{"compound": "W3Ta3Co7", "space_group": "R3m", "method": "DFT-PBE", "remark": "doubtful: it includes the strain energy of another functional's geometry", "energy of formation [eV per atom]": -0.14}